First-principles data

crystal & symmetry & method & remark & ω$_{max}$(Γ) [cm-1] \\
\hline
Zr4PdZn & P4/mmm & PBEsol & without LO-TO splitting & 216 \\